Crystal	Case	Method	Remark	Solution energy (taking up rock-salt SrO and giving off monoclinic ZrO2) [eV per Sr]
t-ZrO$_{2}$ (101) slab in vacuum (P42/nmc, 6 cation layers)	indexed on a 3.6 × 3.6 × 5.2 Å cell, with 2 H2O taken up on each face, doped with 1 Sr for Zr and 1 O vacancy per 45 Å² cell, dopants in the outermost cation layer	r2SCAN on r2SCAN+rVV10 geometries	not checked against measurements	-1.372